DFT results

harmonic transition-state theory on r²SCAN+rVV10//rev-vdW-DF2 predicts that Cl loss from SiHCl<sub>3</sub>* to form SiHCl<sub>2</sub>* and Cl* on the Si-terminated (112) facet of tetragonal-phase MoSi<sub>2</sub> already carrying 16.9 Si adatoms per nm² (1.24 nm² cell) (remark: the same calculation in rev-vdW-DF2 missed its lab check on clean surfaces' barriers; the surface itself rearranges; the layer rearranges into a lower form than its reference; the layer has a lower arrangement that the search missed; counts from the reactant's rearranged layer; the top may be too high, as its layer is in a higher form than the reactant's) has a 200 °C forward rate constant, log10(k/s⁻¹) of 4.9, a 300 °C forward rate constant, log10(k/s⁻¹) of 6.1 and a 400 °C forward rate constant, log10(k/s⁻¹) of 7.0.